Simulation summary

amorphous InGaO_x (In/Ga = 1/2), In atom (with a share of the trapped electrons; neighbours O at 2.14, 2.18, 2.25 and 2.31 Å; nearest metal Ga at 2.71 Å; 1.82 Å from the defect) at an O vacancy (charge 0; the missing O was bonded to 1 In and 2 Ga; nearest metals Ga at 1.7 Å, In at 1.8 Å, Ga at 2.4 Å, Ga at 3.4 Å and Ga at 3.4 Å) / HSE06 ΔSCF on r2SCAN geometries (remark: not checked against measurements; a learned potential made the glass; it may ionize in a larger cell) / indium 3d core-level binding energy minus its mean value in the film without defects -1.26 eV
a-In–Ga–Zn–O with cation ratio In:Ga:Zn = 1:1:2, O atom (neighbours Ga at 1.80 Å (which has 4 O), Ga at 1.87 Å (4 O), In at 2.13 Å (6 O); 2.96 Å from the defect) at an O vacancy holding one H (charge +1; as H on metal; the missing O was bonded to 1 Ga and 3 Zn; nearest metals Zn at 1.8 Å, Zn at 1.8 Å, Zn at 2.2 Å, Ga at 2.7 Å and Zn at 3.3 Å) / DFT-r2SCAN (remark: not checked against measurements; a learned potential made the glass; without the cell's charged background, about 0.2 eV higher per unit of positive charge; with the core hole its sign may differ) / O 1s binding energy shift without final-state effects, relative to the O average in the defect-free film 0.67 eV / O 1s binding energy shift without final-state effects, relative to the same atom in the absence of the defect 0.42 eV
surface reaction Ta(CH3O)4(NH3)(ads) → Ta(CH3OH)(CH3O)3(NH2)(ads) on N-terminated ε-TaN(10-11) / harmonic transition-state theory on optB88-vdW//rev-vdW-DF2 (remark: the same calculation in rev-vdW-DF2 missed its lab check on barriers) / log10(k1/s⁻¹), forward step, T = 200 °C 3.2 / log10(k1/s⁻¹), forward step, T = 300 °C 5.0 / log10(k1/s⁻¹), forward step, T = 400 °C 6.2 / log10 kb(300 °C) in s⁻¹, backward reaction 8.5
amorphous InZnO_x (In/Zn = 5/1), In atom (with a share of the trapped electrons; neighbours O at 2.05, 2.19 and 2.34 Å; nearest metal In at 2.97 Å; 2.4 Å from the defect) at interstitial H (charge -1; as a hydroxyl; nearest metals Zn at 2.2 Å, In at 2.4 Å, In at 2.5 Å, In at 2.7 Å and In at 3.1 Å) / HSE06 on r2SCAN geometries (remark: such values missed their lab check, which had only other elements; a learned potential made the glass; the structure isn't a minimum in HSE06; it may ionize in a larger cell; metals trap two of the electrons, and in HSE06 such forms are almost never as stable as charge +1; includes a lasting rearrangement of the glass) / ¹¹⁵In NMR quadrupolar coupling parameter C_Q -431 MHz / electric-field-gradient (EFG) asymmetry η 0.47
otherwise clean GaN(11-20) surface, reaction NH3(g) + C2H5* → NH2* + C2H6(g) (exchange with a surface group; the molecule's H atom bonds to the surface group's C atom, and the rest of the molecule stays on the surface) at a surface Ga atom, H bonded to a neighbouring N, A = 1.14 nm² per cell / HSE06-D3(BJ)//r2SCAN+rVV10 (remark: not checked against measurements) / adsorption energy before reaction, E(adsorbed) − E(separated) -1.91 eV / ΔE_rxn from the separated reactants to the separated products 0.34 eV / energy of the separated products relative to the separated reactants, at the best site found -0.54 eV / E(adsorbed products) − E(separated reactants), before desorption -0.13 eV
InGaZnO4 quenched into the amorphous state at 3 K ps⁻¹, Zn atom (neighbours O at 1.90, 1.94 and 2.07 Å; H at 1.74 Å; nearest metal Ga at 3.18 Å; 1.74 Å from the defect) at an O vacancy holding one H (charge +1; as H on metal; the missing O was bonded to 1 In, 1 Ga and 1 Zn; nearest metals Zn at 1.8 Å, In at 2.0 Å, Ga at 2.5 Å, Ga at 3.3 Å and In at 3.7 Å) / HSE06 ΔSCF on r2SCAN geometries (remark: not checked against measurements; a learned potential made the glass; without the cell's charged background, about 0.2 eV higher per unit of positive charge) / zinc 2p core-level binding energy minus its mean value in the film without defects 0.55 eV
a-In–Ga–Zn–O with cation ratio In:Ga:Zn = 4:1:1, O atom (bonded to 2 In and 1 Ga; 3.11 Å from the defect) at an O vacancy (charge +2; the missing O was bonded to 2 In and 1 Ga; nearest metals Ga at 2.2 Å, In at 2.3 Å, In at 2.4 Å, Zn at 3.0 Å and In at 3.0 Å) / DFT-r2SCAN (remark: not checked against measurements; a learned potential made the glass; includes a lasting rearrangement of the glass; without the cell's charged background, about 0.2 eV higher per unit of positive charge; with the core hole its sign may differ) / O 1s binding energy shift without final-state effects, relative to the O average in the defect-free film -0.14 eV / O 1s binding energy shift without final-state effects, relative to the same atom in the absence of the defect -0.23 eV
pristine TiN(100), ordered monolayer of the carboxylic acid C8H8O2 (R-COOH → RCOO* + ½ H2, R = benzyl), packing density 4.48 molecules/nm², 2 per supercell / optB88-vdW on rev-vdW-DF2 geometries (remark: not checked against measurements; noisy by about 0.05 eV) / WF of the uncoated surface 3.18 eV
Si(001)-2×1 topped by a layer of Ge and otherwise clean, reaction BCl* → B* + Cl* (decomposition of an adsorbed fragment; the group's Cl moves to a surface Ge atom that is two bonds from its site) bridging the two atoms of one dimer (Ge and Ge), 2.36 nm² supercell / r2SCAN+rVV10 (remark: the reference surface isn't in its lowest form; so low a frequency is only rough) / TS imaginary frequency (lower bound) 159 1/cm
Al2O3 on Al0.25Ga0.75N(0001), N atom (bonded to 2 Al at 1.90 to 1.91 Å and 2 Ga at 1.95 to 1.97 Å; 3.2 Å from the defect's centre; 4.1 Å into the Al0.25Ga0.75N from the interface at the Ga face (0001) of Al0.25Ga0.75N) at an N vacancy (charge +1; 4.0 Å into the Al0.25Ga0.75N from the interface at the Ga face (0001) of Al0.25Ga0.75N) in a stack / r2SCAN ΔSCF on HSE06 geometries (remark: atoms' shifts narrowly missed their lab check; one small model of the interface; the glass has partly ordered) / N 1s binding energy shift referenced to the average in the interior of defect-free Al0.25Ga0.75N 0.25 eV
Ru in place of one Si atom 2.8 Å below the Si/Ti-terminated C54-TiSi2(131) surface, axes a < b < c, Ru relaxes off the site / RPBE on rescaled rev-vdW-DF2 geometries (remark: the same calculation in rev-vdW-DF2 missed its lab check on pure metals) / E_f(Ru_Si) with respect to solid Ru and Si 0.66 eV / ΔE_seg (this site minus the equivalent site at 4.6 Å depth) -0.65 eV
loss of H⁺ from [Cr(HSO4)(H2O)5]²⁺ to form [Cr(SO4)(H2O)5]⁺ in aqueous solution, ligand, in any protonation state: sulfate / LC-ωPBE-D3(BJ)/SMD//B3LYP-D4 with no outer waters and a literature proton hydration energy (remark: the same calculation in ωB97M-V/SMD missed its lab check; the method's mean absolute error on like measurements is 4.1 log units) / dissociation constant (pKa, 25 °C) -8.9